Computed values

Compound & Functional & d(C_ads–Rh_surf), shortest [angstrom] & C-C bond length of the adsorbed species [angstrom] & d(C–H) in the adsorbate [angstrom] \\
\hline
CH$_{3}$C on the (100) surface of rhodium & rev-vdW-DF2 & 2.11 & 1.51 & 1.10 \\